Calculated properties

Within r²SCAN, polar orthorhombic (Pca21) HfO2 with Ce on 6.25% of the cation sites ((111) film at 0% biaxial strain, one quasi-random Hf30Ce2O64 cell, uniform polarization reversal through the tetragonal structure) (remark: not checked against measurements) is found to have a ferroelectric switching barrier of 72.6 meV per formula unit, a reaction energy of polarization switching, E_final − E_initial, without dopant rearrangement of 3.2 meV per formula unit and a spontaneous polarization P_s (half the switched charge along c) of 49.6 μC/cm2.
Within r2SCAN+rVV10, wurtzite Al0.67Sc0.33N containing 8.33 at.% lanthanum relative to total cations ((0001) thin film, 0% epitaxial strain, one Al28Sc16La4N48 SQS supercell, lowest unconstrained path found for ferroelectric switching of 48 f.u.) (remark: not checked against measurements) is found to have a ferroelectric switching barrier of 60.3 meV per formula unit.
wurtzite ZnO containing 16.7 at.% cadmium relative to total cations (zero pressure, single Zn40Cd8O48 SQS realization, uniform (no nucleation or domain walls) switching through the layered hexagonal structure) was studied in GGA-PBEsol (remark: not checked against measurements), where its ferroelectric switching barrier equals 115.3 meV per formula unit, its reaction energy of polarization switching, E_final − E_initial, without dopant rearrangement equals 0.4 meV per formula unit and its spontaneous polarization P_s (half the switched charge along c) equals 81.8 μC/cm2.
Pca2₁ Hf0.5Zr0.5O2 with 3.12% Ge on the cation sites (stress-free, one Zr16Hf15GeO64 SQS, homogeneous ferroelectric reversal, oxygen shifting across the cation planes via the Pbcm phase) was studied in r2SCAN+rVV10 (remark: not checked against measurements), where its ferroelectric switching barrier equals 150.2 meV per formula unit, its reaction energy of polarization switching, E_final − E_initial, without dopant rearrangement equals 0.4 meV per formula unit and its spontaneous polarization P_s (half the switched charge along c) equals 71.5 μC/cm2.
Within r2SCAN+rVV10, zirconium-doped wurtzite Al0.75Sc0.25N (12.5% of the cation sites) with 4.17% compensating cation vacancies (zero stress, single Al28Sc12Zr6N48 SQS, lowest-energy unconstrained switching path found, 48 f.u. reversed) (remark: not checked against measurements) is found to have a ferroelectric switching barrier of 39.7 meV per formula unit.
Pca2₁ ZrO2 with 6.25% Ge on the cation sites ((111) thin film, 0% epitaxial strain, one Zr30Ge2O64 SQS supercell, lowest unconstrained path found for ferroelectric switching of 32 f.u.) was studied in GGA-PBEsol (remark: not checked against measurements; the path passes a structure below both polar states), where its ferroelectric switching barrier equals 9.2 meV per formula unit.
Within r²SCAN, wurtzite Al0.67Sc0.33N doped with O (6.25% of anion sites), charge-compensated by cation vacancies (2.08% of cation sites) (zero pressure, single Al31Sc16N45O3 SQS realization, uniform (no nucleation or domain walls) switching through the layered hexagonal structure) (remark: not checked against measurements) is found to have a ferroelectric switching barrier of 101.7 meV per formula unit and a reaction energy of polarization switching, E_final − E_initial, without dopant rearrangement of 8.6 meV per formula unit.
polar orthorhombic HfO2 (space group 29) with cation-site Er at 6.25% and compensating O vacancies on 1.56% of the O sublattice (zero stress, single Hf30Er2O63 SQS, lowest-energy unconstrained switching path found, 32 f.u. reversed) was studied in r2SCAN+rVV10 (remark: not checked against measurements), where its ferroelectric switching barrier equals 51.7 meV per formula unit.